Within scalar-relativistic CCSD(T), an isolated pair of neutral Ga and Bi atoms (lowest electronic state found, head-on collision, by centre-of-mass energy) (remark: not checked against measurements; lacks spin-orbit coupling, which matters here) is found to have an apsis of the collision at 1 eV of 2.019 Å, an apsis of the collision at 3 eV of 1.885 Å, an apsis of the collision at 10 eV of 1.669 Å, an apsis of the collision at 30 eV of 1.432 Å and an apsis of the collision at 100 eV of 1.164 Å. The reaction MoCl5 → MoCl4* + Cl* (opening one of the surface's Si-O bonds) on a-SiO₂ substrate with 4.1 Si-CH₃ sites per square nanometre (surface cell area 1.45 nm²) was studied in HSE06-D3(BJ)//r2SCAN+rVV10 (remark: not checked against measurements; may include the release of crowding strain; one patch of a glass that a learned potential made; the slab may have a lower form), where its E(adsorbed products) − E(separated reactants) equals 0.99 eV. a freestanding (100)-oriented ZrO₂ thin film 8 cation layers thick, cut from the ferroelectric orthorhombic Pca2_1 phase (polar axis [001], H₂O-covered surfaces (2 H₂O/26 Å² each)) was studied in PBEsol on r2SCAN+rVV10 geometries (remark: the same calculation in r2SCAN+rVV10 missed its lab check), where its surface energy (mean of both faces, relative to the crystal and free H2O at 0 K) equals -0.19 J/m^2 and its reaction energy per H₂O taken up by the bare film (negative if exothermic) equals -1.330 eV. Within LAK on r2SCAN geometries, a Ga atom (bonded to 4 O; 3.84 Å from the defect) at an O vacancy holding two H (charge +2; as one H on metal and a hydroxyl; the missing O was bonded to 3 In and 1 Zn; nearest metals In at 1.8 Å, Zn at 2.0 Å, In at 2.4 Å, In at 2.6 Å and Ga at 3.5 Å) in InGaZnO₄ in the amorphous phase (remark: such values missed their lab check; a learned potential made the glass; includes a lasting rearrangement of the glass; the sign means little, as η is near 1) is found to have a C_Q(⁷¹Ga) of 22.4 MHz. one Sn atom on free-standing monolayer 1T-TiS2 with two S vacancies, one in each face and as close as they can be (where it lands, in a periodic sheet of 46 atoms) was studied in r2SCAN+rVV10, where its vacuum level on the atom's side minus Fermi level equals 5.48 eV. Within DD-PBE0, the N_O defect in a-In-Ga-Zn-O with a cation ratio of In:Ga:Zn = 4:1:1 (Fermi level at Ec, μ referenced to ½E[N₂] and ½E[O₂]) (remark: a learned potential made the glass; not checked against measurements, and a related check on crystals missed; a single hole may be bound too weakly) is found to have a standard deviation of the formation energy over sites, charge state 0 of 0.21 eV. Ti on Ru's site in RuAl (Pm-3m) was studied in PBEsol on r2SCAN geometries (remark: not checked against measurements), where its E_sol(Ti), μ_Ti = E_bulk(Ti), μ_Ru = E_bulk(Ru) equals 0.13 eV. Within scalar-relativistic r2SCAN, the Co–Ni pair (neutral atoms, isolated) (lowest state identified, spin-unrestricted SCF) is found to have a net number of unpaired electrons at 1.4 Å of 3, a net number of unpaired electrons at 1.5 Å of 3, a net number of unpaired electrons at 1.6 Å of 3, a net number of unpaired electrons at 1.8 Å of 3 and a net number of unpaired electrons at 2 Å of 3. Within r2SCAN meta-GGA, Zn at the Σ17 (410)[001] symmetric tilt grain boundary in fcc Cu (substituting on the most open Cu site, one solute atom per 0.79 nm²) (remark: this method missed its lab check) is found to have a solute segregation energy, referenced to a substitutional site in bulk Cu (negative values favour segregation) of -0.19 eV. Within r2SCAN+rVV10//rev-vdW-DF2, Mo(111) with adsorbed COOH (remark: the same calculation in rev-vdW-DF2 missed its lab check) is found to have a formation energy E_f with respect to gaseous H₂O, CH₄ and H₂ of 0.54 eV. Within B3LYP-D4/C-PCM, the Ge-Ge bond-breaking attack of HF₂⁻(aq) on the GeH₂(OH)-GeH₃ cluster model of germanium (reactants plus 3 explicit H2O, etchant conc. 1 M, direct non-adduct route) (remark: this method missed its lab check; the vibrations don't confirm a saddle; ωB97M-V's barriers for Ge and SiGe are far above those from measured etch rates) is found to have a rise in G at 25 °C evaluated between the same two points as the ωB97M-V barrier of 143.0 kJ mol⁻¹. Within DFT-LDA, the 8-formula-unit CaTiO₃ perovskite supercell with 1 Zr substituted for Ti (stress-free, space group P1, pseudocubic axes a ≤ b ≤ c, single domain at 0 K and fixed strain) (remark: the same calculation in r2SCAN+rVV10 missed its lab check; the cell is polar, so this may be a frozen ferroelectric's response; r2SCAN+rVV10 overestimates undoped CaTiO3's permittivity) is found to have a relative permittivity εr in the a direction from the D–E chord between ±1 MV/cm of 147, a polarization change ΔP along a under 1 MV/cm applied in the dielectrically stiffer sense of 12.39 μC/cm², a capacitive energy density at an a-axis electric field of 1 MV/cm with the stiffer polarity of 5.15 J/cm³, a P(1 MV/cm) − P(0) along a in the softer sense of 13.46 μC/cm² and an energy-storage density W at E = 1 MV/cm (E ∥ a, softer sense) of 5.12 J/cm³. Within transition-state theory on r2SCAN+rVV10, the etch step *WOF2 + *F → WOF3(g) (the W is an adatom, and takes F from the terrace) on W(110) with 8.0 F per nm² on its terrace (1.13 nm² cell) (remark: not checked against measurements; a higher saddle may lie on the way; the products lie above the transition state; the saddle may be that of another motion) is found to have a log10 of the rate constant of the barrier-crossing step at 25 °C, with k in s⁻¹ of 1.5, a log10 of the rate constant of the barrier-crossing step at 250 °C, with k in s⁻¹ of 6.7 and a log10 of the rate constant of the barrier-crossing step at 600 °C, with k in s⁻¹ of 9.5. Within ωB97M-V/C-PCM//B3LYP-D4, the wet-etch step in which aqueous NH₂O⁻ breaks the Si-O bond of the SiO₂ cluster model SiF₃-OSi(OH)₃ (associative attack at 1 molar etchant, with 3 more water molecules included explicitly) (remark: this method missed its lab check; the change with temperature is unreliable) is found to have a log10 of the Eyring rate constant per bond (s⁻¹) at 80 °C and 1 M etchant of 4.6. Within transition-state theory on ωB97M-V//r2SCAN+rVV10, H2O adsorbed on a full inhibitor layer of butylphosphonic acid (bound by BuPO3H2 + OH* → PC4H10O3* + H2O; 5.4 per nm²) on amorphous Al2O3 with 7.2 OH per nm² (1.11 nm² cell, gas at 10 Pa) (remark: r2SCAN+rVV10 missed its lab check on layers' densities and losses; one patch of a glass that a learned potential made; the reference surface relaxed to a lower form; the slab has a lower form) is found to have a log10(equilibrium coverage) of the molecularly adsorbed species at 250 °C, as a fraction of sites and with reactions neglected of -7.3. The H–O complex (Hᵢ–O_N) in sinoite (disilicon dinitride oxide) (charge +1, spin 1/2, about C1 symmetry, nucleus: O with 2 Si at 1.62 to 1.63 Å, 2.81 Å from the atom with the most spin) was studied in PBEsol on HSE06 geometries (remark: this charge is never the stable one), where its isotropic hyperfine parameter a for ¹⁷O equals -0.18 MHz, its electron–nuclear dipolar coupling constant T for ¹⁷O (A∥ = A_iso + 2T) equals -1.03 MHz, its eQV_zz/h at the ¹⁷O nucleus equals -5.06 MHz and its Voronoi spin population of the atom equals 0.006 electrons. Within GGA-PBEsol, a single Ru adatom at an A step (with a square microfacet), with Bi in every third site of its edge, of Ru(0001) (remark: the same calculation in r2SCAN+rVV10 missed its lab check on barriers; the adatom is metastable, as it's lower once it enters or rearranges the surface; functionals disagree on its spin; the added element's arrangement is assumed) is found to have a diffusion barrier for hops on the terrace above the step of 0.746 eV, a barrier to adatom hopping along the ascending step edge, on the lower terrace side of 1.742 eV, a downhill hopping barrier across the step, from the upper edge of 1.024 eV, an Ehrlich-Schwoebel (ES) barrier, hopping mechanism, as descent saddle minus terrace saddle of 0.652 eV, an Eex for descent of the step (from the upper edge) of 0.405 eV and an ES barrier for descent by exchange, E_saddle(step) − E_saddle(terrace) of 0.032 eV. The reaction O-H* + Hf(MeCp)2Me(OMe) → O-Hf(MeCp)2Me* + MeOH (Hf(MeCp)2Me(OMe) = methoxo(methyl)bis(methylcyclopentadienyl)hafnium) at a full inhibitor layer of trimethoxy(propyl)silane (bound by Si(nPr)(OMe)3 + H* → SiC5H13O2* + CH4O; 2.5 per nm²) on OH-terminated amorphous HfO₂ (6.7 OH nm⁻²) (cell footprint 1.19 nm², gas pressure set to 10 Pa) was studied in transition-state theory on optB88-vdW//r2SCAN+rVV10 (remark: not checked against measurements; a structure isn't fully relaxed; from a constrained structure, not a true saddle; one patch of a glass that a learned potential made; with estimated vibrations), where its log10(k/s⁻¹) from the adsorbed state at 250 °C equals -36.0. Within GGA-PBEsol, wurtzite GaN with In on 8.33% of the cation sites ((0001) film at -3% biaxial strain, one quasi-random Ga44In4N48 cell) (remark: the same calculation in r2SCAN+rVV10 missed its lab check) is found to have an electronic dielectric constant in the basal plane of 5.81 and an electronic dielectric constant along [0001] of 6.27. A Ga substitutional on Sn (GaSn) in rutile tin dioxide (P4₂/mnm) (charge 0, spin 1/2, about C2v symmetry, nucleus: Sn with 6 O at 2.05 to 2.08 Å, 4.19 Å from the atom with the most spin, mean of 4 alike) was studied in HSE06 hybrid DFT, where its Voronoi spin population of the atom equals 0.000 electrons. Within HSE06 on r2SCAN geometries, an ordered alloy with C on 1 of 8 P sites in indium phosphide (F4̄3m) (neutral In₈P₇C supercell, space group F4̄3m, uniaxial tension along [111], all other stress components relaxed) (remark: not checked against measurements; a rough estimate, from a coarse k-mesh; earlier instabilities weren't tested) is found to have a theoretical tensile strength (estimated at the strain of the r2SCAN stress peak) of 12.0 GPa. one added water molecule (whole or as two hydroxyls) in amorphous In-Ga-Zn oxide (In:Ga:Zn = 3:1:2) (at a site beside a void where it rests at charge 0 as two hydroxyls, with O bonded to Zn at 2.06 Å, In at 2.14 Å, and O bonded to Ga at 1.96 Å, In at 2.34 Å, Fermi level at the conduction band minimum, against water vapour) was studied in HISS (remark: a learned potential made the glass; not checked against measurements, and a related check on crystals missed; without dispersion; one site in one model), where its formation energy of the defect in the 0 charge state equals -0.86 eV. The N–B complex (NSi–BSi) in c-silicon (charge -1, spin 1/2, about C3v symmetry, nucleus: Si with 4 Si at 2.36 to 2.39 Å, 8.16 Å from the atom with the most spin, mean of 6 alike) was studied in HSE06 hybrid DFT (remark: sensitive to the k-mesh; rough, as it's sensitive to the k-mesh; the isotropic part lacks core polarization), where its ²⁹Si principal hyperfine coupling constant (smallest in magnitude) equals -4.79 MHz, its ²⁹Si A-tensor principal component of second-largest magnitude equals -4.85 MHz and its largest-magnitude principal value of the ²⁹Si hyperfine tensor equals -5.08 MHz. Nb vacancy (V_Nb) in amorphous NbN (arithmetic mean over sites) was studied in r2SCAN meta-GGA (remark: not checked against measurements; a learned potential made the glass; sites were chosen for an easy hop of the host's atom), where its ΔEf relative to bulk niobium equals 1.42 eV. Within HSE06 on r2SCAN geometries, a Zn atom (bonded to 5 O; 3.49 Å from the defect) at an O vacancy (charge 0; the missing O was bonded to 3 In and 1 Zn; nearest metals Zn at 1.7 Å, In at 1.8 Å, In at 2.2 Å, In at 2.6 Å and Zn at 3.5 Å) in amorphous In-Ga-Zn oxide (In:Ga:Zn = 2:1:1) (remark: such values missed their lab check; a learned potential made the glass) is found to have a nuclear quadrupole coupling constant C_Q of ⁶⁷Zn of 9.5 MHz. D8m pentatungsten trisilicide was studied in r2SCAN meta-GGA (remark: not checked against measurements), where its electron-phonon coupling parameter equals 0.603, its a-axis transport EPC constant equals 0.577, its λtr along the c axis equals 0.611 and its ωln (log-averaged phonon frequency) equals 16.6 meV. WCl₅ on the bare NiAl(110) surface (not dissociated, surface concentration 1.08E14 cm-2) was studied in r2SCAN+rVV10, where its q_ads (Bader, net) equals -1.71 e, its adsorbate-induced work function change equals 0.85 eV and its absolute value of the Hirshfeld magnetic moment on the adsorbate equals 1.77 μ_B. gaseous ZnCl2(py) (name: dichloro(pyridine)zinc) was studied in r2SCAN-D4//ωB97X-D3(BJ) (remark: not checked against measurements; an electronic state is unsure), where its ionisation energy (vertical) equals 9.55 eV. Within rev-vdW-DF2//r2SCAN+rVV10, SiH4 adsorbed on GaAs(100)-(2×2), ending in As-S pairs (not dissociated, surface concentration 0.78E14 cm-2) (remark: not checked against measurements) is found to have an energy of adsorption, negative when adsorption is favorable of -0.28 eV. Within r2SCAN+rVV10//rev-vdW-DF2, the CH₃ adlayer on the Si-terminated CoSi₂(111) surface (supercell area of 1.12 nm²) (remark: not checked against measurements; the surface itself rearranges; at best metastable in rev-vdW-DF2; a forced packing, past saturation) is found to have an average binding energy per adsorbate at 13.5 per nm², with negative meaning bound of -1.10 eV. Within PBE0-D3(BJ)//ωB97X-D3(BJ), the gas-phase dissociative ionization e⁻ + MoCl3(PMe3)2 → MoCl2(PMe3)2⁺ + Cl + 2 e⁻ (remark: not checked against measurements; a ground state's spin is unsure) is found to have a thermochemical threshold at 0 K of 9.47 eV. An ordered monolayer of the thiol C8H18S (R-SH → RS* + H*, R = octyl, H* on a surface anion) on bare rutile TiO2(110) (molecular coverage 5.23 nm⁻², 2 per periodic cell) was studied in r2SCAN+rVV10 on rev-vdW-DF2 geometries (remark: this kind of calculation missed its lab check; sensitive to the slab's thickness; such changes were mostly too negative; not every molecule is bonded to the surface; protons moved, so the layer isn't quite the equation's product), where its ΔWF upon coating (vacuum-level offset, band bending not included) equals -1.60 eV.